Simulation summary

crystal, space group, system, method, remark, result
ZrWO5, I4mm, -, PBEsol+U, doubtful, mean electron mass 0.40 electron masses
MgZn₂HgSe₄, Pmm2, "(001) biaxial strain, ε = -1%", PBE, -, lattice constant a 4.139 Å; lattice constant b 8.249 Å; lattice constant c 6.060 Å; density 5.390 g/cm³; mean distance to the nearest neighbour 2.526 Å; shortest distance from Mg to its first shell of neighbours 2.580 Å
CuCd₂ZnO₄, Pm, -, PBE, -, mean distance from the Cu site to its 4 nearest neighbours 2.001 Å
Pd₂Ge, Pnma, -, PBEsol, -, density of states within about 0.4 eV of the Fermi level 0.226 states/eV per atom